Computed values

compound  space group  functional  result
tetragonal ordered InAs0.5P0.5  P-4m2  r2SCAN+rVV10  magnitude of C_Q(As) 9.99 MHz; frequency of the uppermost As NQR line 4.99 MHz; principal component of the electric field gradient at the phosphorus site -0.59 ×10²¹ V/m²; EFG asymmetry (P) 0.00
hexagonal InTa3B2  P6_3/mmc  r2SCAN meta-GGA  magnitude of C_Q(B) 0.262 MHz; frequency of the uppermost B NQR line 0.131 MHz
tetragonal GaPdMg4  I422  r2SCAN meta-GGA  magnitude of C_Q(Pd) 49.6 MHz; frequency of the uppermost Pd NQR line 14.9 MHz; principal component of the electric field gradient at the gallium site -5.35 ×10²¹ V/m²; EFG asymmetry (Ga) 0.00; magnitude of C_Q(Ga) 22.1 MHz; frequency of the uppermost Ga NQR line 11.1 MHz
hexagonal TlZnLa  P6_3/mmc  r2SCAN meta-GGA  magnitude of C_Q(Zn) 18.3 MHz; frequency of the uppermost Zn NQR line 5.49 MHz; principal component of the electric field gradient at the thallium site 8.62 ×10²¹ V/m²; EFG asymmetry (Tl) 0.00
orthorhombic ZnPdRhSr2  Imm2  r2SCAN meta-GGA  magnitude of C_Q(Zn) 22.3 MHz; frequency of the uppermost Zn NQR line 6.06 MHz
monoclinic NaIrS2O8  C2/m  r2SCAN meta-GGA  magnitude of C_Q(S) 5.50 MHz; frequency of the uppermost S NQR line 2.77 MHz
CeNi2As2  I4/mmm  r2SCAN meta-GGA  magnitude of C_Q(As) 113 MHz; frequency of the uppermost As NQR line 56.7 MHz
hexagonal Ga3RhRu2Sc3  P-62m  r2SCAN meta-GGA  magnitude of C_Q(Ru) 58.4 MHz; frequency of the uppermost Ru NQR line 17.5 MHz; principal component of the electric field gradient at the rhodium site 8.84 ×10²¹ V/m²; EFG asymmetry (Rh) 0.00; principal component of the electric field gradient at the gallium site 5.41 ×10²¹ V/m²; EFG asymmetry (Ga) 0.13